Calculated properties

t-hafnium oxide, nickel on the hafnium site (NiHf) by r²SCAN with HSE06 band edges (remark: a further charge may be stable; this method missed its lab check) -> highest stable charge 6 e, lowest stable charge -4 e
Si(110) slab with H atoms on the remaining surface sites, band of the Si-H stretch of SiH bonded to three Si (2 modes per cell) beside the reacting site before the step AsH3(g) → AsH2* + H* (at two bonded surface atoms (bare Si and bare Si)), cell area 1.3 nm² by r²SCAN+rVV10 (remark: not checked against measurements) -> infrared intensity (per cell, field normal to the surface) 21 km/mol
corundum (alumina), vacancy–germanium defect pair (VO–GeAl), total magnetic moment 0 μB for q = -1 and 1 μB for q = -2 by r²SCAN (remark: this method missed its lab check) -> transition level above valence band (-1/-2) 5.80 eV, transition level below conduction band (-1/-2) 1.35 eV
wurtzite aluminum nitride (space group P63mc), vacancy–zirconium defect pair (VN–ZrAl), charge 0, spin 1, about Cs symmetry, nucleus: Al with 3 N at 1.89 to 1.92 Å, 2.84 Å from the atom with the most spin by HSE06 (remark: the isotropic part lacks core polarization) -> isotropic ²⁷Al hyperfine coupling a 63.9 MHz, axial ²⁷Al hyperfine coupling b (A∥ = a + 2b) 7.04 MHz